Simulation summary

| formula | symmetry | method | remark | top zone-centre optical mode [cm^-1] |
|---|---|---|---|---|
| Ag₂BeI₄ | I4̄2m | DFT-r2SCAN | without LO-TO splitting | 417 |